## ordered AgBr0.5I0.5 [P4/mmm, #123], lattice parameters set to Na2BrI values
HSE results
calculated bandgap: 1.8 eV

## GeSeS [P2/m, #10], lattice parameters set to PbSeS values
r²SCAN results
calculated bandgap: 0.5 eV

## TaLu2N3O [Immm, #71]
HISS results
calculated bandgap: 1.8 eV

## TiSrH4 [R-3m, #166], at a pressure of 8 GPa
GGA-PBEsol results
remark: without LO-TO splitting
highest phonon wavenumber at q = 0 (without LO–TO splitting): 1674 cm^-1

## In2Sc2La2O [I4/mmm, #139]
SevenNet-l3i5 (machine-learned potential) results
G_VRH: 15.67 GPa
Young's modulus E in the Hill approximation: 43.48 GPa
elastic tensor component C11: 86.82 GPa
elastic tensor component C12: 68.65 GPa
elastic tensor component C13: 46.71 GPa
elastic tensor component C33: 84.29 GPa

## MnU2 [P6/mmm, #191]
GGA-PBEsol results
ρ: 18.47 g/cm3
mean nearest-neighbour (NN) spacing: 2.631 Å
length of lattice vector a: 4.578 Å
unit-cell edge length c: 2.631 Å
average nearest-neighbor distance at the 14-coordinate Mn site: 2.906 Å

## FeCaOS [Cmc2_1, #36]
r²SCAN results
ρ: 3.500 g/cm3
mean nearest-neighbour (NN) spacing: 2.083 Å
length of lattice vector a: 3.756 Å
unit cell dimension b: 6.516 Å
unit-cell edge length c: 11.16 Å
avg. 1NN shell distance (Fe site): 1.862 Å

## TlFe6Ge [P4/mmm, #123]
r²SCAN results
ΔEf: 0.2 eV/atom

## ZnCaSrS3 [Cmcm, #63]
r²SCAN results
atomic volume: 23 Å3/atom

## V5Ti4 [I4/mmm, #139]
r²SCAN+D3(BJ) results
remark: doubtful: it includes the strain energy of another functional's geometry
ΔEf: 0.1 eV/atom

## CoZr2Ge2 [C2/m, #12]
r²SCAN results
DOS near EF (about ±0.2 eV): 0.595 states/eV per atom

## NiPdNa2O4 [P2/m, #10], UUD spin structure
GGA-PBEsol results
mean nearest-neighbour (NN) spacing: 2.115 Å

## Co5Ir [C2/m, #12]
SevenNet-l3i5 (machine-learned potential) results
G_VRH: 93.37 GPa
Young's modulus E in the Hill approximation: 244.9 GPa
Poisson's ratio (Voigt–Reuss–Hill average): 0.311
polycrystalline longitudinal sound velocity: 5.419 km s⁻¹
aggregate shear-wave velocity VS: 2.836 km s⁻¹
Debye temperature derived from elastic moduli: 417.1 K

## NiAs-type scandium monotelluride [P6_3/mmc, #194], under +2.25% shear between [1-100] and [11-20]
MS0 results
remark: doubtful
mean Fermi speed: 3.255 10⁵ m/s

## MgCuAgSiSe4 [I-4, #82]
WC results
calculated bandgap: 0.6 eV

## CuCsF6 [R-3, #148], ε_biax = +1.5% in the (10-10) plane, all other strains zero
AM05 results
conduction-band effective mass: 3.84 m_0